Calculated properties

At the DFT (PBE) level, the (11-20) surface of PdTeSe [P3m1] (5.9 Å film) (remark: doubtful) shows an average DOS within approximately ±0.2 eV of the Fermi level of 0.297 states/eV per atom.

According to DFT (PBEsol), YHg [Pm-3m] has an average DOS within approximately ±0.2 eV of the Fermi level of 1.173 states/eV per atom and a mean Fermi velocity ⟨vF⟩ of 3.191 10⁵ m/s.